First-principles data

At the DD-RSH-CAM level, Rh at the Al position in ordered AlSb0.75As0.25 (space group P-43m) (an ordered alloy) shows a closest rhodium–arsenic distance, charge state -2 of 2.47 angstrom and a magnitude of the Rh displacement from its lattice site for defect charge -2 of 0.24 angstrom.